monoclinic Cs₆Au₂ICl₂ [C2/m, No. 12] by r2SCAN+rVV10 -> Cs–Cl nearest-neighbor distance 3.46 Å, Cs–Au nearest-neighbor distance 3.55 Å, Cs–I nearest-neighbor distance 3.74 Å
monoclinic Li₃Cr₂HfS₆ [C2/m, No. 12] by r2SCAN meta-GGA -> Cr–S nearest-neighbor distance 2.44 Å, Hf–S nearest-neighbor distance 2.52 Å, Li–S nearest-neighbor distance 2.57 Å
C14H32CaN10O16 [P-1] by r2SCAN+rVV10 -> Ca–O nearest-neighbor distance 2.27 Å
tetragonal Sr₂Pd₃AgBi₄ [P-4m2, No. 115] by r2SCAN+rVV10 -> Pd–Bi nearest-neighbor distance 2.68 Å, Ag–Bi nearest-neighbor distance 2.83 Å, Sr–Bi nearest-neighbor distance 3.59 Å
Hf3TiAs4 [P3m1] by r2SCAN meta-GGA -> Ti–As nearest-neighbor distance 2.54 Å, Hf–As nearest-neighbor distance 2.65 Å
orthorhombic RbNa₂Sn₂Br₇ [Imm2, No. 44] by r2SCAN+rVV10 -> Sn–Br nearest-neighbor distance 2.80 Å, Na–Br nearest-neighbor distance 2.92 Å, Rb–Br nearest-neighbor distance 3.87 Å
monoclinic C₈H₈B₂F₄ [P2₁/c, No. 14] by r2SCAN+rVV10 -> C–H nearest-neighbor distance 1.09 Å, B–F nearest-neighbor distance 1.33 Å, NN C–C separation 1.39 Å
monoclinic K₂EuGeSe₅ [P2₁/c, No. 14] by r2SCAN+rVV10 -> Ge–Se nearest-neighbor distance 2.34 Å, NN Se–Se separation 2.54 Å, Eu–Se nearest-neighbor distance 3.06 Å, K–Se nearest-neighbor distance 3.14 Å
orthorhombic Pd₁₄AuTe [Amm2, No. 38] by r2SCAN meta-GGA -> NN Pd–Pd separation 2.74 Å, Pd–Au nearest-neighbor distance 2.76 Å, Pd–Te nearest-neighbor distance 2.76 Å
orthorhombic CaMg₁₄ZnO₁₆ [Pmmm, No. 47] by r2SCAN meta-GGA -> Mg–O nearest-neighbor distance 2.01 Å, Zn–O nearest-neighbor distance 2.01 Å, Ca–O nearest-neighbor distance 2.14 Å
RbC10 [Im-3] by r2SCAN meta-GGA -> NN C–C separation 1.42 Å, Rb–C nearest-neighbor distance 3.29 Å
orthorhombic La₁₁Rh₄Ag₉ [Cmmm, No. 65] by r2SCAN meta-GGA -> La–Rh nearest-neighbor distance 2.84 Å, NN Ag–Ag separation 3.03 Å, Rh–Ag nearest-neighbor distance 3.05 Å, La–Ag nearest-neighbor distance 3.21 Å
orthorhombic Ti₂VC₃ [Immm, No. 71] by r2SCAN meta-GGA -> V–C nearest-neighbor distance 2.11 Å, Ti–C nearest-neighbor distance 2.13 Å
Sr2CuAgAs2 [P-6m2] by r2SCAN meta-GGA -> Ag–As nearest-neighbor distance 2.54 Å, Cu–As nearest-neighbor distance 2.54 Å, Sr–Cu nearest-neighbor distance 3.29 Å
tetragonal Cs₂MnAuCl₆ [I4/mmm, No. 139] by r2SCAN+U+rVV10 -> Mn–Cl nearest-neighbor distance 2.37 Å, Au–Cl nearest-neighbor distance 2.46 Å, Cs–Cl nearest-neighbor distance 3.57 Å
Sr2Ag3 [Immm] by r2SCAN meta-GGA -> NN Ag–Ag separation 2.88 Å, Sr–Ag nearest-neighbor distance 3.27 Å
BaRh2Sb [R-3m] by r2SCAN+rVV10 -> Rh–Sb nearest-neighbor distance 2.64 Å, Ba–Rh nearest-neighbor distance 3.24 Å
orthorhombic SrMg₂Pd [Cmcm, No. 63] by r2SCAN meta-GGA -> Mg–Pd nearest-neighbor distance 2.78 Å, Sr–Pd nearest-neighbor distance 3.17 Å
NpHf2Se6 [C2/m] by r2SCAN+rVV10 -> Hf–Se nearest-neighbor distance 2.65 Å, Np–Se nearest-neighbor distance 2.81 Å
CaScSn [Pnma] by r2SCAN meta-GGA -> Sc–Sn nearest-neighbor distance 2.99 Å, Ca–Sn nearest-neighbor distance 3.32 Å
Y2VO5 [C2/c] by r2SCAN+U -> V–O nearest-neighbor distance 1.76 Å, Y–O nearest-neighbor distance 2.19 Å
orthorhombic Zr₃Ru₄Al [Pmmm, No. 47] by r2SCAN meta-GGA -> Zr–Ru nearest-neighbor distance 2.68 Å, Ru–Al nearest-neighbor distance 2.73 Å
hexagonal Th₂N₂Se [P6₃/mmc, No. 194] by r2SCAN meta-GGA -> Th–N nearest-neighbor distance 2.38 Å, Th–Se nearest-neighbor distance 3.18 Å
tetragonal Ti₂IrPdCu₂Ga₂ [P-4m2, No. 115] by r2SCAN meta-GGA -> Ti–Cu nearest-neighbor distance 2.61 Å, Ti–Ir nearest-neighbor distance 2.61 Å, Cu–Ga nearest-neighbor distance 2.62 Å, Pd–Ga nearest-neighbor distance 2.62 Å
Ca3ZnGe3 [C2/m] by r2SCAN meta-GGA -> Zn–Ge nearest-neighbor distance 2.56 Å, NN Ge–Ge separation 2.58 Å, Ca–Ge nearest-neighbor distance 3.08 Å
tetragonal ordered Zr₀.₂Ti₀.₈Ru [P4/mmm, No. 123] by r2SCAN meta-GGA -> Ti–Ru nearest-neighbor distance 2.66 Å, Zr–Ru nearest-neighbor distance 2.78 Å
tetragonal Sr₈PdRh₃O₁₆ [I-4, No. 82] by r2SCAN meta-GGA -> Rh–O nearest-neighbor distance 1.97 Å, Pd–O nearest-neighbor distance 1.99 Å, Sr–O nearest-neighbor distance 2.44 Å
rhombohedral Nd₄Si₃S₁₂ [R3c, No. 161] by r2SCAN meta-GGA -> Si–S nearest-neighbor distance 2.11 Å, Nd–S nearest-neighbor distance 2.86 Å
triclinic C₁₂H₁₉Cl₃N₂O [P1, No. 1] by r2SCAN+rVV10 -> H–O nearest-neighbor distance 0.98 Å, H–N nearest-neighbor distance 1.01 Å, C–H nearest-neighbor distance 1.08 Å, C–N nearest-neighbor distance 1.37 Å, NN C–C separation 1.38 Å, C–Cl nearest-neighbor distance 1.73 Å
monoclinic Ca₂Mn₂O₂SeS [Cm, No. 8] by r2SCAN meta-GGA -> Mn–O nearest-neighbor distance 1.95 Å, Ca–O nearest-neighbor distance 2.29 Å, Mn–S nearest-neighbor distance 2.46 Å, Mn–Se nearest-neighbor distance 2.56 Å
Cs6CdCl8 [Fm-3m] by r2SCAN+rVV10 -> Cd–Cl nearest-neighbor distance 2.68 Å, Cs–Cl nearest-neighbor distance 3.39 Å
orthorhombic CrFeB₂ [Amm2, No. 38] by r2SCAN meta-GGA -> NN B–B separation 1.80 Å, Cr–B nearest-neighbor distance 2.15 Å, Fe–B nearest-neighbor distance 2.15 Å